Calculated properties

According to r²SCAN on r²SCAN+rVV10 geometries, a freestanding (1̄01)-oriented monoclinic HfO₂ (P21/c) thin film with a thickness of 8 cation layers (lattice relaxed parallel to the surface, original as-cut areas, both faces bare) (remark: not checked against measurements) has a surface energy σ (mean of both faces) of 1.54 J/m^2, an E_rel (reference: bulk monoclinic P21/c) of 417.7 meV per cation and an absolute value of the vacuum-level discontinuity across the film of 0.00 eV.
According to r²SCAN on r²SCAN+rVV10 geometries, a freestanding (010)-oriented monoclinic ZrO₂ (P21/c) thin film with a thickness of 6 cation layers (1 O replaced by 2 Cl apiece on each surface per 27 Å² cell) (remark: not checked against measurements) has a surface energy σ (mean of both faces, relative to the crystal and free HCl and H2O at 0 K) of 1.06 J/m^2, an energy with respect to the bulk monoclinic (P21/c) phase and isolated HCl and H₂O molecules at 0 K of 295.0 meV per cation, a total-energy change per oxygen atom of the bare film replaced by 2 Cl, with uptake of HCl and release of H₂O (exothermic if negative) of -0.551 eV and an absolute value of the vacuum-level discontinuity across the film of 0.00 eV.
According to r²SCAN on r²SCAN+rVV10 geometries, a free-standing slab model of the anatase (I41/amd) TiO₂ (112) surface containing 6 cation layers (adsorbate density 1 HCl/29 Å² on each face) (remark: not checked against measurements) has a surface energy σ (mean of both faces, relative to the crystal and free HCl at 0 K) of 0.36 J/m^2 and a ΔE per adsorbed HCl with respect to the clean film (negative when adsorption is favored) of -1.147 eV.
At the one-shot HSE06 on r²SCAN+rVV10 orbitals and geometries level, a free-standing (111) film of 5 cation layers cut from polar orthorhombic (Pca21) Hf0.5Zr0.5O2 (polar axis c, Hf and Zr in alternate planes, with 1 × (O replaced by N on the positive face and H⁺ added on the negative face) per 45 Å² cell) (remark: not checked against measurements) shows a surface energy σ (mean of both faces, relative to the crystal and free NH3 and H2O at 0 K) of 1.44 J/m^2, an energy with respect to the bulk monoclinic (P21/c) phase and isolated NH₃ and H₂O molecules at 0 K of 473.1 meV per cation, a parent-crystal ΔE vs. bulk monoclinic (P21/c) of 66.1 meV per cation and a reaction energy per pair of surface charges added to the bare film, consuming NH₃ and releasing H₂O (negative = favorable) of 0.802 eV.